| crystal | case | functional | remark | result |
|---|---|---|---|---|
| ScF3(100) at its fivefold site | ligand transfer F* + Al(CH3)3 → CH3* + AlF(CH3)2, which hands CH3 to a top Sc atom (originally bonded to 5 F), 1.62 nm² cell | r2SCAN+rVV10 | not checked against measurements | adsorption energy before reaction (negative if bound) -1.96 eV; reaction energy from the separated reactants to the separated products 0.67 eV |
| AlOF in the amorphous phase | ligand transfer F* + Hhfac → hfac* + HF, which hands hfac to a top Al atom (originally bonded to 4 F and 2 O), 1.39 nm² supercell | r2SCAN+rVV10 | not checked against measurements; one site of one small amorphous model; the starting site has a lower form | adsorption energy before reaction (negative if bound) -1.55 eV; reaction energy from the separated reactants to the separated products -0.13 eV |
| (101) face of α-cristobalite (SiO₂) bearing 4.9 single silanols (≡Si–OH) per square nanometre | reaction O-SiHCl2* + N2O → O-SiCl2(OH)* + N2 (oxidant's insertion; following O-H* + SiHCl3 → O-SiHCl2* + HCl; the grafted Si is bonded to one O of the surface), cell area 1.63 nm² | HSE06-D3(BJ)//r2SCAN+rVV10 with a ωB97M-V cluster correction | not checked against measurements | reactant adsorption energy (negative if bound) -0.26 eV; reaction energy from separated reactants to separated products -4.43 eV; energy of the adsorbed products relative to the separated reactants, prior to desorption -4.56 eV; gaseous product desorption energy 0.12 eV |
| Si(100)-(2×1), with one Cl on each dimer atom | etch step (*Si)2(*SiCl)SiCl + Cl2(g) → (*Si)2SiCl2 + *SiCl2 (Cl2 breaking the Si-Si dimer bond; biaxially strained by -2%), 1.14 nm² cell | r2SCAN+rVV10 | not checked against measurements | reactant adsorption energy (negative if bound) -0.19 eV; ΔE (separated reactants → product) -1.29 eV |